Calculated properties

crystal & symmetry & system & functional & remark & average electron effective mass [m_0] \\
\hline
ordered CdSe$_{0.2}$Te$_{0.8}$ & R3m & - & r2SCAN meta-GGA & - & 0.09 \\
Al$_5$C$_3$N & P6$_3$mc & - & PBEsol+D3(BJ) & - & 0.34 \\
ISSb & Pnma & [010]–[100] shear strain: +4.5% & r2SCAN+rVV10 & doubtful: differences from other cells or methods may come from unequal k-meshes, smearings or other settings & 0.33 \\
Ge$_2$N$_4$Sn & Imma & - & r2SCAN+rVV10 & - & 0.18 \\
ordered Mg$_{0.5}$Zn$_{0.5}$SnO$_3$ & R3 & - & PBE+D3 & - & 0.22 \\
BeAl2P2S & P-6m2 & - & r2SCAN meta-GGA & - & 0.36 \\
ordered Mg$_{0.875}$Zn$_{0.125}$Se & Cmmm & - & DFT (PBEsol) & - & 0.26 \\
CNa$_2$O$_3$ & C2/m & ε$_{biax}$ = +0.75% in the (001) plane & r2SCAN meta-GGA & - & 0.61 \\
ordered Ca$_{0.5}$Sr$_{0.5}$SnO$_3$ & P4/mmm & - & mBJ & - & 0.27 \\
ordered Sn$_{0.25}$Ge$_{0.75}$S$_{0.25}$Se$_{0.75}$ & Pm & +3% strain applied along the [001] axis & GLLB-SC & - & 0.27 \\
Li8GeO6 & P63cm & +1.5% uniaxial strain along [1-100] & DFT-LDA & - & 0.64 \\
Ga$_2$N$_3$Y & P-3m1 & - & DFT (PBE) & - & 0.31 \\
Cl$_4$Sn & P2/c & - & r2SCAN+rVV10 & - & 0.81 \\
cubic perovskite CdF$_3$Rb & - & - & TPSS & - & 0.44 \\
ordered In$_{0.5}$Sc$_{0.25}$Al$_{0.25}$N & I-4 & - & LAK & - & 0.34 \\
CaF2 & Fm-3m & +1% biaxial strain in the (111) plane & AM05 & - & 0.55 \\
CaMoO$_6$Sn & P312 & - & DFT (PBE) & - & 0.79 \\
Bi$_2$GaLaO$_6$ & R3 & - & DFT (PBE) & doubtful & 0.85 \\
La2ScAlO6 & R-3 & -0.8% biaxial strain in the (0001) plane & DFT (PBEsol) & doubtful & 1.73 \\
Zn10SSe8Te & Cm & - & DFT (PBEsol) & - & 0.10 \\
ordered CuIn$_{0.5}$Al$_{0.5}$O$_2$ & P2/m & - & r2SCAN meta-GGA & - & 0.57 \\
C$_2$CaK$_2$O$_6$ & R-3m & uniaxially strained by +4.5% along [1-100], zero transverse strain & GLLB-SC & - & 1.57 \\
ordered Sn$_{0.5}$Ge$_{2.5}$N$_4$ & F-43m & uniaxially strained by +1.6% along [001], zero transverse strain & GLLB-SC & - & 0.15 \\
HfO$_6$SnSr$_2$ & P4/mmm & at p = 4 GPa & r2SCAN meta-GGA & - & 0.34 \\